Computed values

When Ag1 Au1 Be1 S4 Si1 in I-4 is calculated with HSE06 hybrid DFT (remark: doubtful: it includes the strain energy of another functional's geometry), the energy of mixing ΔE_mix (reference states: BeAg₂SiS₄ and BeAu₂SiS₄, both in space group I-4) is -2.449 meV/atom.